1. H interstitial in amorphous In-Ga-Zn-O (In:Ga:Zn = 10:1:1): HISS + transition-state theory with r²SCAN prefactors (remark: a learned potential made the glass; the activation energy is too high, to judge by measurements) standard deviation over samples of the activation energy of the defect's diffusivity at charge +1, 100 to 400 °C 0.20 eV
2. vdW heterojunction of 1L HfS2 on 1L ZrS2 with antiparallel AbC-BaC stacking order, bottom-up stacking notation, uppercase anions, strained into a commensurate 1×1 cell: LDA (remark: not checked against measurements) VBM relative to the vacuum level above -6.434 eV, conduction-band minimum (CBM) measured from the upper-surface vacuum level -5.641 eV
3. adsorbate-free Si(100) with buckled Si-Si dimers in a p(2×2) arrangement, C atom (bonded to 3 H and C) of intact adsorbed HNEtMe, surface coverage 0.85 nm⁻²: HSE06 ΔSCF on r²SCAN+rVV10 geometries EB(C 1s) (adsorbate-free surface E_vac = 0, calibrated to one experimental line) 290.61 eV
4. two-terminal structure with fcc Cu(111) leads joined by a bcc Mo(110) film of 2 atomic layers, bottom-to-top order, 10:8:10 commensurate interface supercell (surface cells per layer), max. strain 1.1%, layer-to-layer twist of close-packed rows 6°, then 6°, top electrode twinned with respect to the bottom one: r2SCAN (remark: an idealized interface) interface distance d_int between Mo and the top Cu 2.26 Å, closest Mo–Cu contact distance between the Mo and the overlying Cu 2.63 Å